Computed values

At the transition-state theory on optB88-vdW//r2SCAN+rVV10 (no better than guessing on published processes) level, the initial uptake of RuO4 after the inhibitor benzotriazole (100 Pa; a layer with a one-molecule gap in each cell wherever it stays) on bare TiN(100) versus amorphous Si3N4 with 4.3 NH2 and 4.3 NH per nm² (precursor at 10 Pa) (remark: r2SCAN+rVV10 missed its lab check on sticking probabilities; first steps on ideal surfaces, not a film's selectivity; one patch of a glass that a learned potential made; the slab has a lower form; this approach missed its lab check on selectivity; uptake on Si3N4 may be too low; uptake on TiN(100) is rough) shows an orders of magnitude in uptake-rate ratio, TiN(100) over Si<sub>3</sub>N<sub>4</sub>, at 150 °C of -0.2, an orders of magnitude in uptake-rate ratio, TiN(100) over Si<sub>3</sub>N<sub>4</sub>, at 250 °C of -0.1 and an orders of magnitude in uptake-rate ratio, TiN(100) over Si<sub>3</sub>N<sub>4</sub>, at 350 °C of 0.1.